formula & space group & case & method & remark & result \\
\hline
θ-Al2O3 & C2/m & F on O's site next to Mg on Al's site, charge -1, spin 1/2, on the O site with 3 Al at a mean 1.83 Å and the Al site with 6 O at a mean 1.93 Å, about C1 symmetry, nucleus: F with 2 Al at 1.85 to 1.89 Å and 1 Mg at 2.14 Å, part of the defect, 1.89 Å from the atom with the most spin & HSE06 & this charge is never the stable one & spin-up minus spin-down electron count in the atom's Voronoi cell 0.084 electrons; N$_s$↑ − N$_s$↓ in the atom's PAW sphere 0.011 electrons; local p-channel spin population (PAW-sphere projection) 0.019 electrons \\
alpha-quartz SiO2 & P3221 & F on O's site next to Zr on Si's site, charge 0, spin 1/2, about C1 symmetry, nucleus: Si with 4 O at 1.61 to 1.62 Å, 4.83 Å from the atom with the most spin & r2SCAN on HSE06 geometries & this charge is never the stable one & spin-up minus spin-down electron count in the atom's Voronoi cell 0.010 electrons \\
Si2N2O & Cmc21 & Al on Si's site next to Al on Si's site, charge +1, spin 3/2, about C1 symmetry, nucleus: Al with 1 O at 1.68 Å and 3 N at 1.80 to 1.90 Å, part of the defect, 1.86 Å from the atom with the most spin & PBEsol on HSE06 geometries & not a gapped ground state in this method & spin-up minus spin-down electron count in the atom's Voronoi cell 0.002 electrons \\
rutile tin(IV) oxide & P4$_2$/mnm & Rh dopant on a Sn site (Rh$_{Sn}$), charge 0, spin 1/2, about D2h symmetry, nucleus: Sn with 6 O at 2.05 to 2.10 Å, 3.7 Å from the atom with the most spin, mean of 4 alike & r2SCAN on HSE06 geometries & - & spin-up minus spin-down electron count in the atom's Voronoi cell -0.001 electrons \\
monoclinic zirconium(IV) oxide & - & Si dopant on a Zr site next to a Ta dopant on a Zr site (Si$_{Zr}$–Ta$_{Zr}$), charge 0, spin 1/2, about C1 symmetry, nucleus: Si with 3 O at 1.66 to 1.69 Å, part of the defect and with the most spin & PBEsol on HSE06 geometries & this charge is never the stable one & spin-up minus spin-down electron count in the atom's Voronoi cell 0.558 electrons \\
α-quartz GeO2 & P3121 & F on O's site next to Hf on Ge's site, charge 0, spin 1/2, about C1 symmetry, nucleus: F with 1 Hf at 1.97 Å, part of the defect, 2.41 Å from the atom with the most spin & r2SCAN on HSE06 geometries & this charge is never the stable one & spin-up minus spin-down electron count in the atom's Voronoi cell 0.109 electrons \\
c-boron nitride & - & C dopant on a N site next to a Si dopant on a B site (C$_{N}$–Si$_{B}$), charge +1, spin 1/2, about C3v symmetry, nucleus: Si with 3 N at 1.69 Å and 1 C at 1.74 Å, part of the defect, 1.74 Å from the atom with the most spin & r2SCAN on HSE06 geometries & probably depends on the cell's size & spin-up minus spin-down electron count in the atom's Voronoi cell 0.043 electrons \\
gallium monoarsenide & - & Se dopant on an As site next to an interstitial H atom (Se$_{As}$–H$_{i}$), charge +1, spin 1/2, about C3v symmetry, nucleus: Se with 1 H at 1.76 Å and 3 Ga at 2.52 to 2.53 Å, part of the defect and with the most spin & r2SCAN on HSE06 geometries & this charge is never the stable one & spin-up minus spin-down electron count in the atom's Voronoi cell 0.359 electrons \\
monoclinic hafnium(IV) oxide & P2$_1$/c & Os dopant on a Hf site (Os$_{Hf}$), charge -1, spin 1/2, about C1 symmetry, nucleus: Hf with 7 O at 2.03 to 2.26 Å, 3.33 Å from the atom with the most spin & DD-PBE0 on HSE06 geometries & - & spin-up minus spin-down electron count in the atom's Voronoi cell 0.001 electrons \\
germanium & - & C–vacancy pair (C$_{Ge}$–Vac$_{Ge}$), at the measured lattice, charge -1, spin 1/2, about Cs symmetry, nucleus: Ge with 4 Ge at 2.44 to 2.46 Å, 5.8 Å from the atom with the most spin, mean of 2 alike & r2SCAN on HSE06 geometries & sensitive to the k-mesh & spin-up minus spin-down electron count in the atom's Voronoi cell 0.016 electrons \\
cubic diamond (carbon) & - & substitutional Cd atom (Cd$_{C}$), charge -1, spin 1/2, about C3v symmetry, nucleus: Cd with 12 C at 1.90 to 2.60 Å, part of the defect, 1.94 Å from the atom with the most spin & PBEsol on HSE06 geometries & a mean over unlike nuclei or directions & spin-up minus spin-down electron count in the atom's Voronoi cell 0.124 electrons \\
diamond cubic Si & Fd-3m & Au on Si's site next to In on Si's site, charge -1, spin 1/2, about Cs symmetry, nucleus: Si with 4 Si at 2.36 Å, 3.82 Å from the atom with the most spin, mean of 2 alike & HSE06 & - & spin-up minus spin-down electron count in the atom's Voronoi cell 0.030 electrons; N$_s$↑ − N$_s$↓ in the atom's PAW sphere 0.003 electrons; local p-channel spin population (PAW-sphere projection) 0.011 electrons; atomic d spin population ρ$_d$ (PAW sphere) 0.001 electrons \\
beta-trisilicon tetranitride & - & interstitial Ir atom (Ir$_{i}$), charge -2, spin 1/2, about C3h symmetry, nucleus: Si with 4 N at 1.72 to 1.74 Å, 6.05 Å from the atom with the most spin, mean of 6 alike & r2SCAN on HSE06 geometries & this charge is never the stable one & spin-up minus spin-down electron count in the atom's Voronoi cell 0.000 electrons \\
4H-carborundum & P6$_3$mc & Mg dopant on a Si site next to a Sc dopant on a Si site (Mg$_{Si}$–Sc$_{Si}$), 4H polytype, charge 0, spin 3/2, on the hexagonal site of Si and the quasi-cubic site of Si, about Cs symmetry, nucleus: Si with 4 C at 1.82 to 1.89 Å, 1.82 Å from the atom with the most spin, mean of 2 alike & PBEsol on HSE06 geometries & the ground state is unsure & spin-up minus spin-down electron count in the atom's Voronoi cell 0.011 electrons \\
aluminium nitride & - & Hf dopant on an Al site next to a vacant Al site (Hf$_{Al}$–Vac$_{Al}$), charge +1, spin 3/2, about Cs symmetry, nucleus: Hf with 4 N at 1.96 to 2.07 Å, part of the defect, 4.47 Å from the atom with the most spin & PBEsol on HSE06 geometries & the ground state is unsure & spin-up minus spin-down electron count in the atom's Voronoi cell 0.002 electrons \\
zinc-blende GaP & F-43m & Cd on Ga's site next to O on P's site, charge -1, spin 1/2, about C3v symmetry, nucleus: Ga with 1 O at 2.05 Å and 3 P at 2.38 to 2.40 Å, with the most spin, mean of 3 alike & PBEsol on HSE06 geometries & this charge is never the stable one; probably depends on the cell's size & spin-up minus spin-down electron count in the atom's Voronoi cell 0.092 electrons \\
A-type lanthanum sesquioxide & - & F dopant on an O site next to a vacant La site (F$_{O}$–Vac$_{La}$), charge -3, spin 1/2, on the O site with 4 La at a mean 2.39 Å, about Cs symmetry, nucleus: La with 7 O at 2.37 to 2.80 Å, 3.86 Å from the atom with the most spin & HSE06 & - & spin-up minus spin-down electron count in the atom's Voronoi cell 0.076 electrons; local p-channel spin population (PAW-sphere projection) 0.003 electrons; atomic d spin population ρ$_d$ (PAW sphere) 0.033 electrons; N$_f$↑ − N$_f$↓ in the atom's PAW sphere 0.009 electrons \\
hafnon (hafnium(IV) silicate) & - & P dopant on a Si site next to antisite Si on the Hf sublattice (P$_{Si}$–Si$_{Hf}$), charge 0, spin 1/2, about C1 symmetry, nucleus: Si with 3 O at 1.75 to 1.78 Å, part of the defect and with the most spin & DD-PBE0 on HSE06 geometries & - & spin-up minus spin-down electron count in the atom's Voronoi cell 0.609 electrons \\
hafnium zirconate & Pc & F dopant on an O site next to a Ga dopant on a Hf site (F$_{O}$–Ga$_{Hf}$), polar orthorhombic phase, Hf and Zr in alternate (001) planes, charge +1, spin 1/2, on the O site with 2 Hf and 1 Zr at a mean 2.11 Å, about C1 symmetry, nucleus: Hf with 7 O at 2.01 to 2.40 Å, 2.4 Å from the atom with the most spin & r2SCAN on HSE06 geometries & a lower, rearranged state exists & spin-up minus spin-down electron count in the atom's Voronoi cell -0.009 electrons \\
gallium mononitride & - & Sn dopant on a Ga site next to a vacant Ga site (Sn$_{Ga}$–Vac$_{Ga}$), charge 0, spin 1, about Cs symmetry, nucleus: Sn with 4 N at 1.98 to 2.11 Å, part of the defect, 4.62 Å from the atom with the most spin & HSE06 & - & spin-up minus spin-down electron count in the atom's Voronoi cell 0.000 electrons; N$_s$↑ − N$_s$↓ in the atom's PAW sphere -0.001 electrons; atomic d spin population ρ$_d$ (PAW sphere) 0.001 electrons \\
ZrSiO4 & I41/amd & Y on Zr's site, charge 0, spin 1/2, about C1 symmetry, nucleus: Si with 4 O at 1.61 to 1.66 Å, 2.93 Å from the atom with the most spin & DD-PBE0 on HSE06 geometries & the defect's images may have set the spin's place & spin-up minus spin-down electron count in the atom's Voronoi cell -0.004 electrons \\
bixbyite diindium trioxide & Ia-3 & Mo dopant on an In site next to a vacant In site (Mo$_{In}$–Vac$_{In}$), charge +1, spin 1/2, on the In site with 6 O at a mean 2.18 Å and the In site with 6 O at a mean 2.19 Å, about C1 symmetry, nucleus: In with 6 O at 2.11 to 2.27 Å, 2.22 Å from the atom with the most spin & r2SCAN on HSE06 geometries & this charge is never the stable one & spin-up minus spin-down electron count in the atom's Voronoi cell -0.007 electrons \\
anatase titanium(IV) oxide & - & Co dopant on a Ti site (Co$_{Ti}$), charge 0, spin 1/2, about C2v symmetry, nucleus: Ti with 6 O at 1.92 to 2.00 Å, 3.03 Å from the atom with the most spin, mean of 2 alike & DD-PBE0 on HSE06 geometries & a lower, rearranged state exists & spin-up minus spin-down electron count in the atom's Voronoi cell 0.001 electrons \\
zincblende SiGe & - & Sn dopant on a Ge site next to a vacant Si site (Sn$_{Ge}$–Vac$_{Si}$), an ordered alloy, charge +1, spin 1/2, about Cs symmetry, nucleus: Si with 3 Ge at 2.39 to 2.44 Å and 1 Sn at 2.71 Å, 4.37 Å from the atom with the most spin, mean of 2 alike & r2SCAN on HSE06 geometries & sensitive to the k-mesh & spin-up minus spin-down electron count in the atom's Voronoi cell 0.013 electrons \\